Computed values

Y2Pd2In (space group No. 127), relaxed using the r2SCAN functional | r²SCAN | Fermi velocity averaged over the Fermi surface 5.05 ×10⁵ m/s
LaAlO3 with the perovskite structure, (001) film at +3% biaxial strain, space group Imma, pseudocubic axes a ≤ b | PBEsol on r²SCAN+rVV10 geometries (remark: this method missed its lab check) | clamped-ion permittivity ε_∞,a 4.85 | b-axis optical permittivity 4.85 | high-frequency relative permittivity parallel to the c axis 4.69
amorphous In-Ga-O with In:Ga = 3:1, O atom (bonded to 3 In and 1 Ga; 2.88 Å from the defect) at interstitial H (charge -1; as H on metal; nearest metals In at 1.8 Å, In at 1.9 Å, Ga at 2.8 Å, Ga at 3.2 Å and In at 3.5 Å) | r²SCAN (remark: not checked against measurements; a learned potential made the glass; usually not the lowest form at this charge; without the cell's charged background, about 0.2 eV higher per unit of positive charge; with the core hole its sign may differ) | initial-state O 1s core-level shift (CLS) from the mean O binding energy in the defect-free film -0.11 eV | O 1s binding energy shift in the initial-state approximation, relative to the same atom without the defect -0.05 eV
one He atom on free-standing monolayer 1H-MoS2 with two neighbouring S vacancies in the upper face, at the TS for diffusion through the layer | r²SCAN+rVV10 | highest harmonic vibrational frequency of the guest (sheet fixed) 990 cm⁻¹ | 2nd highest harmonic vibrational frequency of the guest (sheet fixed) 831 cm⁻¹ | ν‡ along the reaction coordinate (sheet held fixed) 227 cm⁻¹
layered hexagonal polymorph of AlN (kept unbuckled) with boron on 25% of all metal sites (those of one basal plane filled before the adjacent plane is started), σ = 0, Al36B12N48 supercell | r²SCAN (remark: not checked against measurements) | relative energy with respect to the wurtzite phase 565.5 meV per formula unit
Cu (space group Fm-3m), cleavage through a sheet of Rh on Cu sites in the (111) plane, 4.52 Rh per nm² or 1 per 4 primitive cells of the plane, neutral cell, cut between atomic planes 2.06 Å apart | PBEsol on rescaled r²SCAN geometries (remark: not checked against measurements) | relaxed work of separation W_sep (both surfaces combined) 3.45 J/m^2
β-ZrF4(100), reaction Zr(NH2)* + F* + NH3(g) → Zr(NH2)2* + HF(g) at a top Zr atom (originally bonded to 6 F), 1.54 nm² cell | HSE06-D3(BJ)//r²SCAN+rVV10 (remark: not checked against measurements; a state may be metastable) | reaction energy of the ligand uptake step 0.82 eV
O2* → 2 O* on the Si-terminated (110) surface of Mo5Si3 | rev-vdW-DF2 (remark: this method missed its lab check; it probably has a faster way to split) | E_TS − E_IS, with the adsorbed reactant as initial state 0.05 eV | E_a,app (from the gas-phase reactant) -2.74 eV
thermal ALD of Ru on Ru(0001) from Ru(chd)(CO)3, then O2, then CH3OH, doses: 10 Pa for 2 s then 100 Pa for 10 s then 100 Pa for 10 s, with 5 s purges, chd: 1,3-cyclohexadiene | a mean-field microkinetic model on optB88-vdW//rev-vdW-DF2 (worse than guessing on published processes) (remark: this model missed its lab check; the model has no sink for the precursor's carbon, so any that stays limits growth; no sign that the precursor is stable) | maximum ALD window temperature in a 50–400 °C scan 75 °C
TiN(100) (clean surface), WCl5 adsorbed on a full inhibitor layer of acetylacetone (enol) (bound by Hacac → C5H7O2* + ½ H2; 3.4 per nm²), 1.78 nm² supercell | transition-state theory on rev-vdW-DF2//r²SCAN+rVV10 (remark: not checked against measurements; each molecule is taken to wait as the bound ion; the adsorbed precursor is ionized, so this holds only at about one per cell; with estimated vibrations) | Arrhenius E_des for intact molecular desorption at 400 °C 1.25 eV | lg(k_des/s⁻¹), molecular desorption, T = 250 °C 4.8 | lg(k_des/s⁻¹), molecular desorption, T = 400 °C 7.6 | lg(k_des/s⁻¹), molecular desorption, T = 550 °C 9.3
(101) face of alpha-cristobalite SiO2 carrying 4.9 hydroxyls per square nanometre as single silanols, surface O atom (bonded to H and Si, and to Hf of the adsorbate; level with the adsorbate-free surface's top heavy atom) beside the adsorbed product of the step O-Hf(OMe)3* + H2O → O-Hf(OH)(OMe)2* + MeOH (earlier: Hf(OMe)4 monomer binds at O-H and loses OMe as MeOH), adsorbed at a surface density of 0.61 × 10¹⁴ per cm² | PBEsol ΔSCF on r²SCAN+rVV10 geometries (remark: its lab check passed, but had no case like this; the product may have lower forms) | O 1s BE (vs. E_vac of the adsorbate-free surface, one-point calibration to experiment) 539.48 eV | O 1s core-level shift with respect to the substrate line 1.54 eV
non-crystalline In–Ga–Zn oxide with [In]:[Ga]:[Zn] = 3:1:2, O atom (bonded to 2 In and 2 Zn; 3.26 Å from the defect) at an O vacancy holding one H (charge -1; as H on metal; the missing O was bonded to 2 In and 1 Ga; nearest metals In at 2.0 Å, In at 2.3 Å, Ga at 2.4 Å, Ga at 3.0 Å and Zn at 3.5 Å) | r²SCAN (remark: not checked against measurements; a learned potential made the glass; metals trap two of the electrons, and in HSE06 such forms are almost never as stable as charge +1; without the cell's charged background, about 0.2 eV higher per unit of positive charge; with the core hole its sign may differ) | initial-state O 1s core-level shift (CLS) from the mean O binding energy in the defect-free film -0.12 eV | O 1s binding energy shift in the initial-state approximation, relative to the same atom without the defect -0.10 eV
germanium (Ge), C-vacancy complex (C_Ge–Va_Ge), total spin moment of 2 μB in the -2 charge state and 1 μB in the -3 charge state | HSE06 + one-dimensional multiphonon theory (remark: the spin is unsure; less sure for a partly filled level; depends on the cell's size; from an extrapolated curve; such values missed their lab check badly, and real capture can be far faster) | direct MPE electron capture cross section at 300 K (initial charge -2) 3.4e-17 cm² | direct MPE electron capture cross section at 150 K (initial charge -2) 5.2e-18 cm² | direct MPE electron capture cross section at 450 K (initial charge -2) 6.9e-17 cm² | direct multiphonon electron capture coefficient at 300 K for the defect in charge state -2 8.7e-10 cm³/s | apparent activation energy for thermally activated electron capture, from σ_n(T) near 300 K, capture at charge -2 0.05 eV
aqueous Si-N scission with OH⁻ as the etching species (Si(CH3)(OH)2-NHSiH3 cluster for SiCN), associative pathway, 3 additional explicit waters, etchant concentration 1 mol/L | LC-ωPBE-D3(BJ)/SMD//B3LYP-D4 (remark: this method missed its lab check) | Gibbs free energy of the reactant complex relative to the separated reactants at 25 °C 14.2 kJ/mol | first transition-state free energy referenced to the reactants at infinite separation (silicon–oxygen bond formation, 25 °C) 59.2 kJ/mol | free energy ΔG of the reaction intermediate referenced to infinitely separated reactants (adduct, 25 °C) 44.3 kJ/mol | free energy of the second transition state (Si–N bond breaking and hydrogen transfer) with respect to the isolated reactants at 25 °C 71.9 kJ/mol | Gibbs free energy change from the separated reactants to the product complex at 25 °C -29.6 kJ/mol
a-Si3N4 surface bearing 4.3 NH2 groups and 4.3 NH groups per nm², reaction [C6H5S]* + Mo(CO)6 → [C6H5S]Mo(CO)5* + CO at a full inhibitor layer of benzenethiol (bound by PhSH + NH2* → C6H5S* + NH3; 3.4 per nm²), less one molecule per cell,, 1.16 nm² supercell, gas pressure 10 Pa | transition-state theory on HSE06-D3(BJ)//r²SCAN+rVV10 (remark: not checked against measurements; from a constrained structure, not a true saddle; its edge-sharing tetrahedra may be unusually reactive; one patch of a glass that a learned potential made; the slab has a lower form; with estimated vibrations) | log10(r_net / s⁻¹) per site at 150 °C, competing reactions neglected -22.7 | log10(r_net / s⁻¹) per site at 250 °C, competing reactions neglected -18.5 | log10(r_net / s⁻¹) per site at 350 °C, competing reactions neglected -15.7
the reaction CHCHCC* → CHCHC* + C* on Mo/N-terminated β-Mo2N(001) | harmonic transition-state theory on r²SCAN+rVV10//rev-vdW-DF2 (remark: the same calculation in rev-vdW-DF2 missed its lab check on barriers; a much lower path may exist) | log10 of the forward rate constant in s⁻¹ at 200 °C -0.7 | log10 of the forward rate constant in s⁻¹ at 300 °C 1.7 | log10 of the forward rate constant in s⁻¹ at 400 °C 3.3 | log10 of the site-normalized backward rate constant in s⁻¹ at unit coverages, 300 °C -0.8
reactant complex of the gas-phase reaction CoCp(CO) + cyclo[NHSiH2NHSiH2] → CoH(cyclo[NSiH2NHSiH2])Cp(CO), triplet; second reactant: a molecular model of a silazane ring of two Si; surface modeled: silicon nitride | ωB97X-D3(BJ) | Hirshfeld fragment charge (first reactant) -0.15 e | summed atomic spin populations Σρ_spin of the reactant 1 fragment 1.94
corundum (aluminum(III) oxide), C interstitial (C_i), charge +1, spin 1/2, about C1 symmetry, nucleus: O with 4 Al at 1.86 to 2.00 Å, 2.4 Å from the atom with the most spin | DD-PBE0 on HSE06 geometries (remark: this charge is never the stable one) | Fermi contact hyperfine coupling a_iso of ¹⁷O -33.1 MHz | anisotropic part b of the ¹⁷O hyperfine interaction (A∥ = a_iso + 2b) -7.90 MHz | ¹⁷O quadrupolar coupling constant C_Q 2.86 MHz | spin density integrated over the atom's Voronoi cell 0.049 electrons
S–W pair (neutral atoms, isolated), lowest potential curve found, separated-atom asymptote set to zero | scalar-relativistic r²SCAN (remark: not checked against measurements; lacks spin-orbit coupling, which matters here) | pair potential V(r) at r = 1.5 Å 8.376 eV | pair potential V(r) at r = 1.6 Å 2.788 eV | pair potential V(r) at r = 1.8 Å -2.827 eV | pair potential V(r) at r = 2 Å -4.487 eV
the gas-phase reaction Ni(MeCp)2 + H2 → Ni(MeCp)H + MeCpH | transition-state theory on ωB97M-V//PBE0-D3(BJ) (remark: not checked against measurements; oxidative addition wasn't searched) | log10 of the effective first-order rate constant in s⁻¹ for 100 Pa of coreactant at 200 °C -13.2 | log10 of the effective first-order rate constant in s⁻¹ for 100 Pa of coreactant at 300 °C -10.2 | log10 of the effective first-order rate constant in s⁻¹ for 100 Pa of coreactant at 400 °C -8.1
bare Mo(110) against amorphous Si3N4 having 4.3 NH2 and 4.3 NH sites per nm², initial uptake of bis(tert-butylimido)bis(dimethylamido)molybdenum after the inhibitor pyridine (100 Pa; a full layer wherever it stays), precursor pressure at the surface 10 Pa | transition-state theory on optB88-vdW//r²SCAN+rVV10 (no better than guessing on published processes) (remark: r2SCAN+rVV10 missed its lab check on sticking probabilities; first steps on ideal surfaces, not a film's selectivity; one patch of a glass that a learned potential made; the slab has a lower form; this approach missed its lab check on selectivity; uptake on Mo(110) may be too low) | log10 of the uptake rate ratio of Mo(110) to Si3N4 at 150 °C -49.8 | log10 of the uptake rate ratio of Mo(110) to Si3N4 at 250 °C -40.7 | log10 of the uptake rate ratio of Mo(110) to Si3N4 at 350 °C -34.5
gas-phase reaction SiI3N(CH3)2 → SiIN(CH3)2 + I2 | optB88-vdW//PBE0-D3(BJ) (remark: not checked against measurements) | enthalpy of reaction at 298 K 234.1 kJ/mol
atomic C adlayer on Rh(111), surface cell area 1.01 nm² | rev-vdW-DF2 (remark: a forced packing, past saturation) | integral formation energy per adsorbate at 13.9 nm⁻², CH4(g)/H2(g) references 2.83 eV
reaction MoCp(CO)2(NO)(g) + 2 O3(g) → Mo(s) + 3 CO2(g) + HCN(g) + 3 CO(g) + 2 H2(g) | CCSD(T) with measured sublimation enthalpies | enthalpy of reaction at 298 K -15.19 eV
Cl-modified Si(100) (10.2 Cl nm⁻² added to the bare p(2×2) buckled-dimer reconstruction), one impact of a neutral 25 eV Ar atom, incident along the normal, aimed at a point 0.1 Å from the highest Si atom, on a line that passes 1.85 Å from Cl 1.0 Å above the top and 0.10 Å from Si at the top, slab at 0 K, at the moment of the greatest force on the projectile | r²SCAN (remark: not checked against measurements; one trajectory, not a mean) | potential energy referenced to the undisturbed surface and a distant projectile 15.33 eV
step HI* + Br* → HBr* + I* on the (110) facet of W | optB88-vdW//rev-vdW-DF2 (remark: the same calculation in rev-vdW-DF2 missed its lab check) | barrier height from the separately adsorbed reactants 0.20 eV
short-circuited RhAl(001)/Al0.67Sc0.33N(0001)/RhAl(001) capacitor with a wurtzite film and Rh-terminated electrodes, 8 cation planes thick, ordered alloy with zigzag chains of the rarer cation, CsCl-type RhAl strained to fit the film, abrupt single-domain model, planes counted from the interface that the polarization points away from | r²SCAN+rVV10 (remark: not checked against measurements; the electrode is strained by up to 5.3%) | layer-averaged cation Bader charge (cation layer 1) 2.21 e | layer-averaged cation Bader charge (cation layer 2) 2.22 e | layer-averaged cation Bader charge (cation layer 3) 2.23 e | layer-averaged cation Bader charge (cation layer 4) 2.22 e | layer-averaged cation Bader charge (cation layer 5) 2.23 e | layer-averaged cation Bader charge (cation layer 6) 2.22 e
Ge-doped o-ZrO2 (Pca2₁) at 12.5% of the cation sites, with the dopants layered in successive adjacent cation planes perpendicular to a, σ = 0, Zr28Ge4O64 supercell | HSE | average clamped static dielectric constant 24.7 | static dielectric tensor component ε_11 at fixed strain, with 1 along the long axis a 19.9 | low-frequency dielectric constant along [010], clamped cell 25.9 | ε_cc(0) at fixed strain, c being the polar axis 28.3
distorted, bare (100) slab of cubic TaN, Cl atom (bonded to Ta of the surface) of reacted SiMe3Cl (split into C3H9Si (on Ta) and Cl (on Ta)), adsorbed at a surface density of 0.65 × 10¹⁴ per cm² | PBEsol ΔSCF on r²SCAN+rVV10 geometries (remark: not checked against measurements; the thin slab distorts; the surface is metastable, as it has a lower form; the slab is probably too thin, so it may be 0.4 eV off; other products may be lower) | core-level Cl 2p3/2 binding-energy shift (relative to Cl bonded to Si in gaseous SiMe3Cl, after adding the adsorbate-free surface's work function) -3.40 eV
gallium mononitride (GaN), B–vacancy defect pair (B_Ga–Va_N), charge +1, atom: B with 3 N at 1.53 Å, part of the defect | r²SCAN (remark: the vacancy's electrons may be shared out unevenly) | ground-state Bader charge of B 2.19 e
dissociation of SiIN(C(CH3)(NCH3))(CH3)* into Me-amd* and SiI* on Co/Si-terminated CoSi(100), Me-amd: N,N'-dimethylacetamidinate | harmonic transition-state theory on optB88-vdW//rev-vdW-DF2 (remark: the same calculation in rev-vdW-DF2 missed its lab check on barriers; an adsorbate has partly split; close to its periodic image, so may depend on the cell's size) | log10 of the forward rate constant in s⁻¹ at 200 °C 11.6 | log10 of the forward rate constant in s⁻¹ at 300 °C 11.7 | log10 of the forward rate constant in s⁻¹ at 400 °C 11.8
amorphous InGaZnO4 with 6.9 OH per nm², MoO2Cl2 adsorbed on a full inhibitor layer of (dimethylamino)trimethylsilane (bound by SiMe3(NMe2) + H* → SiC3H9* + C2H7N; 3.4 per nm²), less one molecule per cell,, 1.16 nm² cell, gas at 10 Pa | transition-state theory on HSE06-D3(BJ)//r²SCAN+rVV10 (remark: not checked against measurements; one patch of a glass that a learned potential made; the slab has a lower form; with estimated vibrations) | lg θ_eq for molecular adsorption at 400 °C, with no reactions considered -2.2